Calculations on the Ga-Au pair (Ga<sub>Si</sub>–Au<sub>Si</sub>) in silicon (Si) (ground-state structure at each charge state q) with DD-r2SCAN yield an algebraically smallest eigenvalue of P<sub>ij</sub>, the elastic dipole tensor, in the +1 charge state with E<sub>F</sub> at the valence-band edge (positive if the crystal expands) of 0.0 eV, a P<sub>2</sub> (principal elastic dipole components ordered P<sub>1</sub> ≤ P<sub>2</sub> ≤ P<sub>3</sub>, positive = expansive), q = +1, E<sub>F</sub> = E<sub>VBM</sub> of 1.9 eV and a largest principal elastic dipole component, q = +1, Fermi level referenced to and set at the VBM (positive sign for lattice dilation) of 9.8 eV. Calculations on the Si-La pair (Si<sub>Hf</sub>–La<sub>Hf</sub>) in monoclinic hafnium dioxide (charge 0, spin 1/2, about C1 symmetry, nucleus: Si with 5 O at 1.67 to 1.84 Å, part of the defect, 2.99 Å from the atom with the most spin) with HSE06 (remark: a lower, rearranged state exists; the isotropic part lacks core polarization) yield an eigenvalue of A(²⁹Si) closest to zero of 15.7 MHz, a ²⁹Si hyperfine parameter A<sub>2</sub> (principal values ordered by magnitude) of 16.5 MHz and a ²⁹Si A-tensor eigenvalue of greatest magnitude of 17.2 MHz.